Calculated properties

FrKMnF5 (Pmmm), +1.8% shear strain between [001] and [100]; M05-2X; computed bandgap 9.49 eV
Bi3CuSiSe7 (P63); PBE0; computed bandgap 2.59 eV
HfSiO4 (Cmmm); vdW-DF3-opt1; computed bandgap 1.89 eV [experiment: HfSiO4 (amorphous): band gap 6.0 eV]
Hf5Zn2Al (I4/mmm); HSE06; computed bandgap 0.00 eV